rev-vdW-DF2//r2SCAN+rVV10 predicts that the etch step (*O)3Si(CH3) + HF(g) + H2O(g) → (*O)2SiF(CH3) + *OH + H2O(g) (HF breaking the Si-O back bond, with H2O as the proton's relay) on a-SiO2 surface at a coverage of 4.1 Si-CH3 nm⁻² (reacting Si initially has nearest neighbors O at 1.62, 1.64 and 1.67 Å and C at 1.85 Å and loses its bond to the one at 1.62 Å, 1.45 nm² cell) (remark: not checked against measurements; a better way to the gas may need less; may include the release of crowding strain; one patch of a glass that a learned potential made; one site of one small amorphous model) has a desorption energy of the gaseous product of 0.52 eV.